First-principles data

Q: What does DD-PBE0 on HSE06 geometries give for Br on O's site in monoclinic HfO2 in P21/c (charge 0, spin 1/2, on the O site with 3 Hf at a mean 2.08 Å, about C1 symmetry, nucleus: Hf with 7 O at 2.05 to 2.26 Å, 5.48 Å from the atom with the most spin) (remark: hardly checked against measurements for such a metal; the orbital term is left out, and may be large; the isotropic part lacks core polarization)?
A: The ¹⁷⁷Hf Fermi contact hyperfine interaction is 11.8 MHz and the ¹⁷⁷Hf anisotropic hyperfine parameter b (A∥ = a + 2b) is -0.28 MHz.